Relaxed structures from a DFT study of Sb on Al's site at the Sb core of the 30° Shockley partial in AlSb (F-43m)

They can include metastable forms and reference structures, such as a clean host or a free molecule. Learned potentials proposed many of the starting structures, and made any amorphous part.

The defect in the dipole's cell (Al287Sb289, charge +1, net moment 1 μB), relaxed in r2SCAN:
576
Lattice="23.3494 -21.4254 1.0394 22.1577 21.4254 -0.9375 0 0 17.4789" pbc="T T T"
Sb 13.612 10.274 -0.413
Al 16.158 11.143 -0.27
Al 31.291 11.131 -0.327
Sb 18.729 6.689 -0.219
Sb 26.306 6.668 -0.18
Al 21.262 7.567 -0.181
Al 28.822 7.551 -0.238
Sb 21.231 10.24 -0.194
Sb 28.787 10.224 -0.241
Al 23.757 11.124 -0.187
Sb 16.186 13.822 -0.238
Al 18.727 14.702 -0.158
Al 26.276 14.688 -0.177
Al 26.382 3.996 -0.12
Sb 23.758 13.8 -0.146
Sb 18.795 17.377 -0.064
Sb 26.305 17.366 -0.091
Al 24.001 0.435 0.04
Al 21.333 18.284 -0.036
Al 16.601 0.481 0.059
Al 14.137 -3.221 0.336
Al 29.271 -3.113 0.251
Sb 34.466 -3.903 0.413
Al 11.682 -6.887 0.508
Al 34.444 -6.604 0.518
Sb 11.702 -4.248 0.512
Sb 9.132 -7.636 0.646
Al 6.651 -3.156 0.777
Al 37.028 -3.062 0.908
Sb 6.724 -0.456 0.937
Al 4.26 0.49 1.053
Sb 44.905 -0.462 1.167
Al 42.403 0.446 1.232
Sb 4.602 3.149 1.314
Sb 37.196 -0.404 1.366
Al 7.157 4.039 1.375
Sb 7.228 6.712 1.48
Al 37.578 4.075 1.616
Sb 12.36 3.356 1.676
Sb 37.619 6.736 1.657
Al 9.775 7.577 1.681
Sb 35.07 3.256 1.809
Al 32.584 7.611 1.805
Sb 32.565 10.272 1.833
Al 12.342 11.186 1.752
Al 14.975 4.051 1.92
Sb 14.911 6.721 1.852
Sb 30.09 6.676 1.938
Sb 17.433 10.259 1.93
Sb 10.398 -0.664 1.953
Al 30.156 3.999 2.003
Sb 22.523 6.672 2.013
Al 17.457 7.586 1.952
Al 25.046 7.557 2.005
Sb 25.013 10.231 1.995
Al 19.968 11.136 1.989
Al 27.533 11.115 1.953
Sb 19.982 13.811 2.03
Sb 27.527 13.791 1.99
Al 22.51 14.7 2.05
Sb 32.74 -0.45 2.118
Sb 20.069 3.112 2.061
Sb 27.649 3.107 2.067
Al 22.596 4 2.078
Sb 22.564 17.376 2.143
Al 25.086 18.282 2.121
Sb 25.301 -0.458 2.218
Al 20.24 0.446 2.245
Al 27.813 0.436 2.179
Sb 17.728 -0.463 2.302
Sb 20.401 -18.3 2.396
Al 22.917 -17.39 2.356
Sb 22.99 -14.715 2.44
Al 25.514 -13.819 2.447
Sb 22.931 -4.017 2.379
Al 17.89 -3.138 2.415
Al 25.453 -3.128 2.38
Sb 12.924 0.564 2.365
Al 17.972 -13.814 2.507
Sb 17.979 -11.144 2.538
Sb 25.544 -11.143 2.48
Al 20.493 -10.254 2.486
Al 28.074 -10.252 2.523
Sb 20.473 -7.58 2.472
Sb 28.071 -7.576 2.497
Al 22.992 -6.69 2.451
Sb 15.393 -4.061 2.525
Sb 30.564 -4.004 2.477
Al 33.092 -3.072 2.529
Al 15.426 -6.74 2.56
Al 30.603 -6.679 2.576
Al 10.437 -3.3 2.646
Al 35.056 0.718 2.617
Sb 33.16 -11.157 2.678
Al 12.934 -10.304 2.679
Sb 12.921 -7.638 2.718
Sb 35.716 -7.545 2.735
Al 7.882 -6.753 2.847
Sb 7.907 -4.077 2.913
Al 38.268 -6.695 2.977
Al 8.133 0.509 3.027
Sb 38.327 -4.018 3.068
Al 40.89 -3.142 3.169
Sb 3.088 -0.46 3.24
Al 0.591 0.46 3.3
Sb 41.154 -0.474 3.398
Al 38.655 0.398 3.502
Sb 8.483 3.121 3.548
Sb 38.802 3.099 3.751
Al 11.05 3.951 3.919
Sb 11.066 6.648 3.899
Al 36.364 7.601 3.863
Al 33.866 4.174 4.004
Sb 33.825 6.813 3.997
Al 13.607 7.571 4.022
Sb 13.61 10.262 3.963
Al 31.304 11.124 4.039
Al 28.829 7.561 4.127
Sb 28.792 10.233 4.127
Al 16.153 11.144 4.105
Sb 16.175 13.826 4.137
Sb 16.218 3.095 4.155
Sb 31.423 3.106 4.175
Al 18.771 3.991 4.221
Al 26.383 3.996 4.245
Sb 18.714 6.668 4.152
Sb 26.314 6.67 4.186
Al 21.25 7.556 4.191
Sb 21.228 10.233 4.175
Al 23.755 11.123 4.183
Sb 23.768 13.801 4.222
Al 18.716 14.702 4.218
Al 26.289 14.694 4.191
Al 31.52 0.411 4.328
Sb 23.869 3.107 4.27
Sb 18.774 17.377 4.318
Sb 26.346 17.376 4.272
Al 21.31 18.281 4.34
Sb 21.535 -0.457 4.418
Sb 29.018 -0.458 4.409
Al 24.041 0.438 4.394
Sb 24.162 -18.288 4.536
Al 26.694 -17.379 4.548
Al 16.452 0.436 4.477
Al 19.144 -17.404 4.597
Sb 26.776 -14.704 4.635
Al 21.728 -13.825 4.634
Sb 24.258 -7.579 4.644
Sb 19.157 -4.028 4.597
Sb 26.73 -4.02 4.588
Al 21.666 -3.127 4.556
Al 29.256 -3.119 4.628
Sb 19.213 -14.725 4.675
Al 29.311 -13.811 4.7
Sb 21.749 -11.147 4.669
Sb 29.355 -11.131 4.722
Al 16.721 -10.273 4.736
Al 24.272 -10.255 4.662
Sb 16.703 -7.603 4.733
Al 19.212 -6.703 4.66
Al 26.786 -6.693 4.668
Sb 14.213 -11.168 4.832
Al 31.894 -10.237 4.84
Sb 31.914 -7.545 4.785
Sb 34.484 -3.901 4.777
Al 14.14 -3.318 4.76
Al 11.62 -6.731 4.89
Al 34.451 -6.604 4.885
Sb 11.593 -4.031 4.924
Sb 14.031 -0.681 4.857
Sb 9.123 -7.632 5.018
Al 6.712 -3.155 5.144
Al 35.116 0.716 5.232
Al 37.068 -3.096 5.257
Sb 6.98 -0.471 5.254
Al 4.443 0.46 5.38
Sb 44.824 -0.462 5.56
Al 42.324 0.448 5.638
Sb 37.432 -0.472 5.715
Sb 4.632 3.133 5.674
Al 7.179 4.022 5.743
Sb 7.242 6.7 5.842
Al 37.604 4.077 5.955
Sb 37.627 6.738 6.026
Sb 35.114 3.232 6.133
Al 9.785 7.57 6.053
Al 12.341 11.186 6.123
Sb 12.397 3.02 6.166
Sb 14.893 6.662 6.229
Al 32.576 7.619 6.209
Sb 32.561 10.278 6.218
Al 14.936 3.979 6.318
Al 30.145 4.005 6.34
Sb 30.083 6.68 6.307
Al 17.435 7.558 6.322
Sb 17.425 10.237 6.296
Al 27.528 11.104 6.324
Sb 20.071 3.111 6.424
Sb 27.639 3.108 6.437
Al 22.596 3.999 6.442
Sb 22.524 6.67 6.38
Al 25.047 7.553 6.371
Sb 25.009 10.225 6.364
Al 19.961 11.123 6.357
Sb 19.982 13.8 6.394
Sb 27.513 13.776 6.366
Al 22.51 14.696 6.413
Sb 32.96 -0.39 6.47
Sb 22.571 17.373 6.499
Al 25.093 18.286 6.473
Sb 17.789 -0.469 6.626
Sb 25.268 -0.461 6.61
Al 20.283 0.446 6.588
Al 27.769 0.436 6.58
Al 22.904 -17.389 6.731
Sb 20.383 -18.298 6.77
Sb 22.983 -14.713 6.812
Al 25.507 -13.811 6.819
Sb 25.544 -11.135 6.85
Al 22.989 -6.691 6.825
Sb 22.926 -4.018 6.756
Sb 30.589 -3.982 6.841
Al 17.899 -3.145 6.777
Al 25.446 -3.129 6.754
Al 17.977 -13.812 6.875
Sb 17.979 -11.142 6.915
Al 20.493 -10.253 6.86
Al 28.076 -10.244 6.896
Sb 20.47 -7.58 6.85
Sb 28.08 -7.565 6.866
Al 15.445 -6.782 6.946
Al 30.615 -6.663 6.943
Sb 15.425 -4.12 6.926
Al 33.122 -3.038 6.886
Al 12.646 0.422 6.884
Sb 33.163 -11.164 7.047
Al 12.932 -10.311 7.018
Sb 12.926 -7.649 7.019
Sb 35.712 -7.545 7.108
Al 7.865 -6.775 7.227
Al 10.372 -3.29 7.221
Sb 7.863 -4.111 7.319
Al 38.26 -6.691 7.359
Sb 38.308 -4.012 7.466
Sb 3.126 -0.454 7.532
Al 40.868 -3.133 7.552
Al 0.626 0.46 7.616
Al 7.998 0.494 7.569
Sb 10.356 -0.673 7.846
Sb 41.06 -0.457 7.82
Sb 8.456 3.121 7.94
Al 38.553 0.473 7.963
Sb 38.784 3.146 8.135
Al 36.36 7.605 8.23
Al 11.05 3.925 8.278
Al 33.865 4.051 8.348
Sb 11.064 6.626 8.264
Sb 13.61 10.255 8.329
Sb 33.85 6.723 8.355
Al 13.601 7.562 8.385
Al 31.291 11.131 8.413
Sb 16.272 3.113 8.53
Sb 31.387 3.134 8.532
Sb 18.727 6.684 8.521
Al 28.822 7.55 8.501
Sb 21.228 10.238 8.546
Sb 28.787 10.222 8.499
Al 16.154 11.134 8.471
Sb 16.184 13.814 8.501
Al 31.606 0.472 8.614
Sb 23.864 3.106 8.642
Al 18.799 4.014 8.591
Al 26.381 3.996 8.618
Sb 26.306 6.668 8.559
Al 21.259 7.564 8.559
Al 23.754 11.122 8.553
Sb 23.754 13.797 8.593
Al 18.724 14.699 8.581
Al 26.271 14.686 8.562
Sb 26.299 17.362 8.646
Sb 29.096 -0.447 8.743
Sb 18.793 17.374 8.675
Al 21.331 18.282 8.702
Sb 21.5 -0.456 8.81
Al 24.009 0.436 8.782
Al 16.579 0.461 8.8
Sb 24.171 -18.289 8.895
Al 26.703 -17.382 8.903
Al 21.657 -3.127 8.932
Sb 14.131 -0.501 8.922
Al 19.143 -17.397 8.976
Sb 19.211 -14.72 9.049
Sb 26.779 -14.707 8.995
Al 21.727 -13.822 9.006
Sb 21.752 -11.145 9.039
Al 24.274 -10.251 9.033
Sb 24.264 -7.576 9.013
Al 19.202 -6.7 9.037
Al 26.791 -6.685 9.035
Sb 19.145 -4.023 8.977
Sb 26.74 -4.011 8.955
Al 29.269 -3.111 8.989
Al 29.317 -13.822 9.062
Sb 29.355 -11.139 9.088
Al 16.713 -10.286 9.119
Sb 16.697 -7.618 9.131
Al 14.144 -3.188 9.073
Sb 14.191 -11.15 9.204
Al 31.893 -10.242 9.206
Sb 31.91 -7.549 9.154
Sb 34.465 -3.903 9.152
Al 11.684 -6.883 9.251
Al 34.443 -6.605 9.257
Sb 11.714 -4.25 9.267
Sb 9.133 -7.638 9.387
Al 6.641 -3.152 9.518
Al 37.028 -3.063 9.648
Sb 6.693 -0.458 9.677
Al 4.244 0.49 9.786
Sb 44.903 -0.463 9.905
Al 42.402 0.445 9.971
Sb 37.197 -0.405 10.107
Sb 4.602 3.147 10.051
Al 7.165 4.024 10.117
Sb 7.231 6.702 10.22
Al 37.578 4.074 10.356
Sb 37.619 6.735 10.398
Al 9.783 7.559 10.412
Sb 12.434 3.077 10.525
Sb 35.07 3.256 10.549
Al 32.584 7.612 10.545
Al 12.342 11.181 10.488
Sb 14.908 6.688 10.593
Sb 32.566 10.274 10.573
Al 14.962 4.012 10.673
Al 30.156 4 10.742
Sb 30.091 6.676 10.677
Al 17.447 7.573 10.691
Al 25.046 7.556 10.744
Sb 17.429 10.249 10.669
Sb 25.011 10.228 10.734
Al 19.964 11.131 10.728
Al 27.529 11.11 10.692
Sb 27.519 13.782 10.728
Sb 10.434 -0.675 10.764
Sb 20.073 3.116 10.8
Sb 27.648 3.108 10.806
Al 22.597 4 10.816
Sb 22.524 6.672 10.752
Sb 19.979 13.807 10.769
Al 22.507 14.697 10.788
Sb 32.741 -0.449 10.857
Al 27.815 0.437 10.92
Sb 22.561 17.374 10.882
Al 25.082 18.281 10.858
Sb 17.737 -0.451 11.042
Sb 25.304 -0.457 10.962
Al 20.244 0.45 10.988
Al 12.812 0.458 11.011
Sb 20.398 -18.301 11.134
Al 22.913 -17.39 11.094
Sb 22.934 -4.016 11.123
Al 25.454 -3.126 11.122
Sb 22.987 -14.715 11.179
Al 25.511 -13.818 11.185
Sb 25.542 -11.142 11.218
Al 20.494 -10.254 11.229
Sb 20.475 -7.58 11.217
Sb 28.069 -7.574 11.235
Al 22.994 -6.689 11.193
Sb 30.563 -4 11.215
Al 17.882 -3.125 11.156
Al 17.973 -13.819 11.253
Sb 17.982 -11.151 11.29
Al 28.071 -10.25 11.26
Al 15.422 -6.72 11.308
Al 30.6 -6.674 11.311
Sb 15.384 -4.041 11.268
Al 33.091 -3.071 11.268
Sb 33.163 -11.17 11.412
Al 12.935 -10.302 11.42
Al 10.397 -3.292 11.372
Al 35.057 0.718 11.357
Sb 12.923 -7.637 11.459
Sb 35.716 -7.549 11.473
Al 7.871 -6.763 11.585
Sb 7.884 -4.097 11.65
Al 38.267 -6.697 11.715
Al 8.156 0.463 11.742
Sb 38.327 -4.02 11.807
Al 40.89 -3.144 11.908
Sb 3.081 -0.461 11.979
Al 0.587 0.458 12.04
Sb 41.157 -0.475 12.139
Al 38.658 0.397 12.243
Sb 8.487 3.092 12.283
Sb 38.802 3.098 12.491
Al 11.058 3.934 12.625
Sb 11.068 6.635 12.628
Al 36.365 7.603 12.603
Al 33.867 4.176 12.744
Sb 33.826 6.815 12.736
Al 13.605 7.567 12.75
Sb 13.611 10.259 12.699
Al 16.153 11.143 12.842
Al 31.307 11.131 12.778
Sb 16.252 3.12 12.901
Sb 31.423 3.107 12.914
Sb 18.723 6.68 12.891
Sb 26.316 6.672 12.926
Al 21.256 7.563 12.93
Al 28.831 7.564 12.867
Sb 21.231 10.238 12.915
Sb 28.795 10.236 12.866
Al 23.757 11.126 12.923
Sb 16.175 13.825 12.876
Al 26.288 14.694 12.929
Sb 23.871 3.109 13.01
Al 18.791 4.008 12.965
Al 26.385 3.998 12.985
Sb 23.767 13.803 12.961
Al 18.717 14.702 12.957
Sb 26.341 17.376 13.011
Al 24.042 0.441 13.137
Al 31.521 0.412 13.068
Sb 18.776 17.377 13.058
Al 21.312 18.281 13.08
Sb 21.536 -0.454 13.161
Sb 29.02 -0.457 13.151
Al 16.415 0.46 13.188
Sb 24.158 -18.289 13.272
Al 19.145 -17.407 13.338
Al 26.687 -17.378 13.279
Sb 19.153 -4.02 13.336
Sb 26.731 -4.019 13.329
Al 21.665 -3.125 13.297
Sb 13.887 -0.469 13.312
Sb 19.215 -14.729 13.418
Sb 26.773 -14.703 13.371
Al 21.729 -13.826 13.374
Al 29.307 -13.809 13.43
Sb 21.751 -11.149 13.409
Al 24.273 -10.255 13.402
Sb 24.26 -7.58 13.385
Al 19.211 -6.695 13.402
Al 26.787 -6.692 13.408
Al 14.099 -3.144 13.435
Al 29.257 -3.118 13.368
Sb 29.353 -11.128 13.456
Al 16.719 -10.263 13.48
Sb 16.7 -7.59 13.476
Sb 31.913 -7.538 13.516
Sb 34.485 -3.899 13.515
Sb 14.214 -11.166 13.573
Al 31.89 -10.227 13.562
Al 11.626 -6.712 13.624
Al 34.451 -6.602 13.62
Sb 11.596 -4.011 13.637
Sb 9.129 -7.624 13.754
Al 6.706 -3.157 13.877
Al 37.069 -3.096 13.996
Sb 6.974 -0.472 13.981
Al 35.117 0.717 13.972
Al 4.442 0.46 14.115
Sb 44.829 -0.463 14.305
Al 42.327 0.446 14.381
Sb 4.621 3.134 14.404
Al 7.163 4.026 14.448
Sb 37.433 -0.472 14.455
Sb 7.235 6.705 14.571
Al 37.605 4.077 14.695
Al 9.77 7.605 14.749
Sb 37.628 6.738 14.766
Sb 12.384 3.086 14.902
Sb 35.115 3.233 14.872
Al 32.578 7.624 14.948
Al 12.342 11.193 14.854
Al 14.94 4 15.044
Sb 14.897 6.679 14.965
Sb 30.085 6.683 15.047
Sb 17.428 10.245 15.035
Sb 32.563 10.284 14.957
Al 30.146 4.007 15.08
Sb 22.527 6.673 15.12
Al 17.441 7.567 15.06
Al 25.05 7.555 15.11
Sb 25.011 10.228 15.103
Al 19.965 11.128 15.097
Al 27.53 11.107 15.062
Sb 19.985 13.804 15.134
Sb 27.515 13.779 15.104
Sb 32.961 -0.39 15.21
Sb 20.079 3.118 15.167
Sb 27.64 3.109 15.177
Al 22.603 4.002 15.185
Al 22.513 14.698 15.154
Sb 22.574 17.375 15.241
Al 25.096 18.287 15.214
Sb 17.759 -0.455 15.339
Al 27.77 0.437 15.321
Al 20.265 0.451 15.32
Sb 25.269 -0.461 15.351
Sb 20.385 -18.301 15.511
Al 22.905 -17.39 15.469
Sb 22.927 -4.018 15.495
Al 17.889 -3.128 15.511
Al 25.447 -3.129 15.494
Al 12.628 0.476 15.501
Sb 22.985 -14.714 15.552
Al 17.978 -13.811 15.615
Al 25.508 -13.811 15.557
Sb 25.546 -11.136 15.589
Al 20.495 -10.253 15.599
Al 28.077 -10.243 15.633
Sb 20.471 -7.579 15.588
Sb 28.081 -7.565 15.605
Al 22.99 -6.691 15.564
Sb 15.386 -4.036 15.601
Sb 30.59 -3.982 15.58
Al 33.123 -3.038 15.625
Sb 17.98 -11.141 15.653
Al 15.427 -6.721 15.661
Al 30.616 -6.663 15.681
Sb 33.157 -11.137 15.769
Al 12.934 -10.302 15.756
Sb 12.925 -7.637 15.753
Sb 35.712 -7.54 15.845
Al 10.372 -3.294 15.927
Al 7.867 -6.774 15.962
Al 38.261 -6.689 16.097
Sb 7.862 -4.109 16.053
Sb 38.308 -4.01 16.205
Al 40.869 -3.132 16.292
Sb 3.139 -0.453 16.276
Al 7.997 0.502 16.286
Al 0.634 0.459 16.36
Sb 10.37 -0.661 16.511
Sb 41.06 -0.457 16.561
Al 38.554 0.473 16.703
Sb 8.418 3.138 16.659
Sb 38.786 3.147 16.875
Al 10.964 4.048 16.914
Sb 11.042 6.72 16.974
Al 36.361 7.607 16.969
Al 33.866 4.052 17.086
Sb 33.851 6.724 17.094
Al 13.604 7.586 17.114
Sb 16.268 3.126 17.265
Sb 31.388 3.134 17.272
Al 18.803 4.019 17.332
Al 31.607 0.472 17.353
Sb 23.866 3.106 17.384
Sb 14.141 -0.525 17.512
Sb 21.488 -0.455 17.54
Sb 29.097 -0.448 17.483
Sb 24.173 -18.29 17.635
Al 26.703 -17.382 17.639
Al 19.145 -17.398 17.716
Sb 26.78 -14.707 17.734
Al 21.729 -13.823 17.746
Sb 19.139 -4.021 17.705
Sb 26.742 -4.012 17.694
Al 21.652 -3.126 17.667
Sb 19.213 -14.72 17.787
Al 29.316 -13.818 17.795
Sb 21.754 -11.146 17.778
Sb 29.356 -11.137 17.826
Al 16.709 -10.27 17.845
Al 24.276 -10.252 17.773
Sb 16.686 -7.596 17.84
Sb 24.266 -7.577 17.753
Al 19.2 -6.698 17.771
Al 26.793 -6.686 17.775
Sb 14.191 -11.147 17.941
Al 31.892 -10.238 17.943
Sb 31.91 -7.547 17.894
